Calculated properties

α-Al2O3, point defect Si(Al), in its lowest form at each charge / DD-r2SCAN (remark: not checked against measurements) / relaxation volume ΔV_rel of the +1 charge state, Fermi energy at the valence band edge: -2.6 Å3 / ΔV_rel (q = +1, E_F = E_C): 5.5 Å3 / slope of defect formation energy vs. (001) biaxial tensile strain, charge state +1, Fermi level at VBM: 159 meV/% / strain sensitivity of the charged-state formation energy at the VBM, q = +1, uniaxial tensile stress along [100], signed per unit tensile strain: 56 meV/%